With optB88-vdW, we obtain for Pb2HgS2Se (#164) a volume of 26 Å3/atom.